InGaZnO$_{4}$ in the amorphous state, O atom (bonded to 2 Ga and 1 Zn; 2.81 Å from the defect) at interstitial H (charge -1; as H on metal; nearest metals Zn at 1.6 Å, Ga at 1.7 Å, Zn at 3.0 Å, Zn at 3.2 Å and Ga at 3.3 Å)
functional: HSE06 on r2SCAN geometries
remark: such values missed their lab check; a learned potential made the glass; usually not the lowest form at this charge
C_Q(¹⁷O): 5.41 MHz